Simulation summary

freestanding HfO2 membrane with (111) faces and 8 cation layers, derived from the polar oIII polymorph (Pca2_1), top and bottom surfaces each losing 4 O per 45 Å² cell and gaining 2 F per O lost, polar direction c by r²SCAN+rVV10 (remark: not checked against measurements) → mean bond length of F bound to 1 cation (at the polarization's negative face) 1.90 Å, mean Bader charge of F bound to 1 cation (at the polarization's negative face) -0.67 e, average bond length d_avg of F coordinated to 2 metal atoms at the surface with negative polarization charge 2.15 Å, mean atoms-in-molecules (AIM) charge per F atom bonded to 2 cations at the negative (P−) polar face -0.75 e, average bond length d_avg of F coordinated to 3 metal atoms at the surface with negative polarization charge 2.22 Å, mean atoms-in-molecules (AIM) charge per F atom bonded to 3 cations at the negative (P−) polar face -0.77 e